Computed values

- F2 on a β-Si3N4(0001) substrate with NH2 and NH areal densities of 6.0 and 6.0 nm⁻², respectively, coverage 0.67 per nm², reacted: split into NH2F (with NH2 from the surface, unbound) and F (on Si), 1 F-F bond opened: HSE06-D3//r²SCAN+rVV10 (remark: not checked against measurements) reactive adsorption energy relative to the gas-phase molecule (negative = exothermic) -4.01 eV